B4PAs2Sb [R3m], (11-20) surface, 3.4 Å film by r²SCAN+rVV10 → ionization energy 5.57 eV
Zr₂N₂O [I4/mmm], (1 0 1) slab, 11.3 Å thick by HISS → ionization energy 5.88 eV
AuRhO2 [P63/mmc], (10-10) surface, 8.0 Å film by HSE06 → ionization energy 5.23 eV
CsGaBr₄ [Pnma], (1 0 0) slab, 18.2 Å thick by r²SCAN → ionization energy 6.73 eV